bare Ru(0001), reaction Et* → CH2=CH2* + H* (ligand's decomposition on a metal; following C2H6 → Et* + H), 1.01 nm² cell by RPBE//r2SCAN+rVV10 (remark: not checked against measurements) => reaction energy 0.00 eV, reaction energy (to the product, at the best site found) -0.18 eV
a-In–Ga–Zn–O with cation ratio In:Ga:Zn = 2:1:1, O atom (bonded to 3 In at 2.03 to 2.16 Å), undefected host, quenched structure no. 4 by LAK on r2SCAN geometries (remark: such values missed their lab check; a learned potential made the glass) => quadrupole coupling C_Q of ¹⁷O 4.98 MHz
splitting of CH3CCHCCH2* into CH3CCH* + CH2C* on the mixed aluminum/rhodium-terminated RhAl(110) surface by rev-vdW-DF2 (remark: this method missed its lab check; the barrier may be too low, as DFT didn't follow the whole path) => activation barrier from the adsorbed reactant 1.24 eV
H2O* → OH* + H* on O-precovered, Si-terminated tetragonal MoSi2(112) (14.5 O/nm²), 1.24 nm² of surface per periodic cell by optB88-vdW//rev-vdW-DF2 (remark: the same calculation in rev-vdW-DF2 missed its lab check on clean surfaces' barriers; the surface itself rearranges; the layer has a lower arrangement that the search missed; the barrier may be too high, as the path starts above the reactants' lowest state; the layer rearranges into a higher form than its reference, and a lower one may exist; may include a further rebuilding of the surface) => activation barrier from the adsorbed reactant 1.50 eV
gaseous Hf(OMe)4(NCMe)⁺, doublet, cation of: (acetonitrile)tetramethoxohafnium by ωB97X-D3(BJ) => Hirshfeld charge on the Hf atom 0.84 e, least positive Hirshfeld charge on one methoxo ligand -0.17 e, most positive Hirshfeld charge on one methoxo ligand 0.28 e, Hirshfeld charge on the acetonitrile ligand 0.35 e, Hirshfeld spin population on the Hf atom 0.00, lowest Hirshfeld spin population on one methoxo ligand 0.00
splitting of Ti(NH)Br3* into TiBr3* + NH* on the mixed nitrogen/titanium-terminated TiN(100) surface by rev-vdW-DF2 (remark: this method missed its lab check) => activation barrier from the adsorbed reactant 2.60 eV
amorphous Si2N2O surface with 1.7 NH2/nm², 3.4 OH/nm² and 3.4 NH/nm², etch step (*NH)(*O)SiF2 + HF(g) → (*O)SiF3···*NH2 (HF adding across the Si-N back bond; once the site has reacted with 1 HF), 1.18 nm² cell, at the silicon atom that initially has bonds of 1.58 and 1.60 Å to fluorine, 1.62 Å to oxygen and 1.68 Å to nitrogen by transition-state theory on rev-vdW-DF2//r2SCAN+rVV10 (remark: r2SCAN+rVV10 missed its lab check on barriers; a higher saddle may lie on the way; its edge-sharing tetrahedra may be unusually reactive; one patch of a glass that a learned potential made; one site of one small amorphous model; the surface is metastable, as it has a lower form) => log10 of the rate of crossing the barrier in s⁻¹ (from the gas at 1 Torr, per free site, 250 °C) -1.5, log10 of the rate of crossing the barrier in s⁻¹ (from the gas at 1 Torr, per free site, 600 °C) -0.1, log10 of the rate constant of crossing the barrier in s⁻¹ (from the adsorbed state, 25 °C) -6.7, log10 of the rate constant of crossing the barrier in s⁻¹ (from the adsorbed state, 250 °C) 1.2, log10 of the rate constant of crossing the barrier in s⁻¹ (from the adsorbed state, 600 °C) 5.4
single Mo adatom on freestanding graphene with one C vacancy, lattice expanded 2% in both in-plane directions by rev-vdW-DF2 on r2SCAN+rVV10 geometries (remark: the same calculation in r2SCAN+rVV10 missed its lab check) => binding energy (at its deepest site, against the free atom, positive if bound) 8.17 eV, energy relative to the free atom (at the transition state for passing through) -4.48 eV, energy relative to an adatom on the pristine sheet (at its deepest site) -7.73 eV, energy relative to an adatom on the pristine sheet (at the transition state for passing through) -4.03 eV
amorphous In-Zn mixed oxide with a molar In-to-Zn ratio of 1:3, Zn atom (bonded to 4 O; 3.72 Å from the defect) at an O vacancy (charge 0; the missing O was bonded to 2 In and 2 Zn; nearest metals Zn at 1.6 Å, Zn at 1.8 Å, In at 1.9 Å, In at 2.8 Å and Zn at 2.9 Å) by DFT-r2SCAN (remark: such values missed their lab check; a learned potential made the glass) => quadrupole coupling C_Q of ⁶⁷Zn -18.8 MHz, field-gradient asymmetry η 0.39
the gas-phase dissociative electron attachment e⁻ + GeH3(OiPr) → GeH3⁻ + OiPr by PBE0-D3(BJ)//ωB97X-D3(BJ) (remark: not checked against measurements) => thermochemical threshold energy at 0 K 1.98 eV
one Cu ad-atom on Cu(100), θ_I = 1/4 by RPBE (remark: not checked against measurements; the added element's arrangement is assumed) => hopping diffusion barrier in the easiest direction 0.403 eV
vanadium on W's site beside a vacancy of S in free-standing monolayer 2H-WS2 by dielectric-dependent range-separated hybrid r2SCAN => most stable charge with Fermi level in mid gap -1 e, highest stable charge 1 e, lowest stable charge -1 e
perovskite GdScO3, (001) film at +2% biaxial strain, space group P21/m, pseudocubic axes a ≤ b, single domain at 0 K and fixed strain by DFT (LDA) (remark: not checked against measurements) => mean static permittivity 25.9, static permittivity normal to the film 21.2, static permittivity along a 26.8, static permittivity along b 29.8, static permittivity along c 21.1
SiMe3(NMe2) adsorbed on bare GaN(10-10), molecularly adsorbed at 1.01 per nm² by rev-vdW-DF2//r2SCAN+rVV10 (remark: not checked against measurements; at best metastable, as a reacted form is lower in r2SCAN+rVV10) => adsorption energy (negative if bound) -1.51 eV
gas-phase dissociation Si2Me6 → SiMe3 + SiMe3 by CCSD(T)//ωB97X-D3(BJ) (remark: not checked against measurements) => bond dissociation energy at 0 K 3.44 eV
ionizing collision of an electron with a free CrOCl2 molecule producing CrOCl + Cl⁺ + 2e by r2SCAN-D4//ωB97X-D3(BJ) (remark: not checked against measurements) => thermochemical threshold energy at 0 K 16.88 eV